First-principles data

4H-SiC, calcium substitutional on silicon (Ca(Si)), 4H polytype, charge +1, spin 3/2, on the quasi-cubic site of Si, about Cs symmetry, nucleus: C with 3 Si at 1.85 to 1.86 Å and 1 Ca at 2.25 Å, with the most spin, mean of 2 alike
functional: r2SCAN on HSE06 geometries
remark: a state with opposed spins is lower; the ground state is unsure; in a test radical the isotropic part was over 25% off the all-electron value
isotropic ¹³C hyperfine coupling constant: 30.7 MHz
axial component b of the carbon-13 hyperfine tensor (A∥ = a + 2b): 18.5 MHz

diamond (C), defect pair of a substitutional germanium atom and a substitutional magnesium atom (Ge(C)–Mg(C)), charge +1, spin 1/2, about Cs symmetry, nucleus: C with 4 C at 1.52 to 1.55 Å, 2.31 Å from the atom with the most spin, mean of 2 alike
functional: DD-PBE0 on HSE06 geometries
isotropic ¹³C hyperfine coupling constant: 16.5 MHz
axial component b of the carbon-13 hyperfine tensor (A∥ = a + 2b): 4.99 MHz
spin density integrated over the atom's Voronoi cell: 0.034 electrons